First-principles data

| formula | space group | case | functional | remark | result |
|---|---|---|---|---|---|
| wurtzite AlN | P6<sub>3</sub>mc | Zr<sub>Al</sub>-S<sub>N</sub> pair, charge -1, spin 1/2, about C1 symmetry, nucleus: Al with 4 N at 1.82 to 1.91 Å, 3.12 Å from the atom with the most spin | DD-PBE0 on HSE06 geometries | the ground state is unsure | ²⁷Al C<sub>Q</sub> -5.49 MHz; N↑ − N↓ in the atom's Voronoi cell 0.004 electrons |
| alpha-Al<sub>2</sub>O<sub>3</sub> | - | point defect Os<sub>Al</sub>, charge +2, spin 3/2, about C3 symmetry, nucleus: Al with 6 O at 1.84 to 1.98 Å, 3.52 Å from the atom with the most spin, mean of 3 alike | HSE06 | the sign means little, as η is near 1 | ²⁷Al C<sub>Q</sub> 2.52 MHz; quadrupolar asymmetry parameter η<sub>Q</sub> 0.97 |